DFT results

* AlMo (space group P4/nmm): DFT-LDA density of electronic states g(E) within roughly 0.2 eV on either side of the Fermi level 0.498 states/eV per atom, mean Fermi velocity ⟨vF⟩ 4.510 10⁵ m/s
* C4Ta3Ti2V (space group C2): HSE06 hybrid DFT ΔEf -0.77 eV atom⁻¹
* FeNbO6PbSr (space group F-43m): LDA+SOC (remark: not the ground state) density of electronic states g(E) within roughly 0.2 eV on either side of the Fermi level 0.368 states/eV per atom, highest spin magnetic moment among all atomic sites 3.402 Bohr magnetons, maximum on-site orbital magnetic moment (absolute value) 0.044 Bohr magnetons
* BiCu3S4 (space group I-42m): r2SCAN meta-GGA ΔEf -0.31 eV atom⁻¹
* W2GaC (space group P63/mmc): AM05 calculated Eg 0.00 eV
* As2F2O6Ti (space group P-3): PBEsol+DMFT largest paramagnetic-state d-shell local moment at long times 0.035 Bohr magnetons, highest instantaneous on-site magnetic moment of the d electrons 1.163 Bohr magnetons
* TiAl3-type Ga3Nb, uniaxial [001] strain of +1.6%: HSE06 hybrid DFT calculated Eg 0.00 eV
* Al8Pd3Pt (space group Pm-3m): PET-OMAD-S (machine-learned potential) polycrystalline shear wave velocity 2.753 km s⁻¹, θD from elastic constants 357.6 K
* half-Heusler GePtTi (space group F-43m), +2% [111] uniaxial strain, lateral dimensions fixed: revPBE0 calculated Eg 2.22 eV
* AuGa2LaZn (space group I-4m2): OFR2 ΔEf -0.66 eV atom⁻¹
* Al5NbRh4 (space group P4/mmm), lattice parameters set to NbNi4Al5 values: r2SCAN meta-GGA phonon-induced electrical resistivity parallel to the basal plane at 300 K 7.937 micro-ohm cm, 300 K lattice-scattering resistivity along c 10.23 micro-ohm cm, electron-phonon coupling parameter 0.174, electron MFP at 300 K 25.76 nm
* GaHfRhRu (space group F-43m): HSEsol density of electronic states g(E) within roughly 0.2 eV on either side of the Fermi level 0.046 states/eV per atom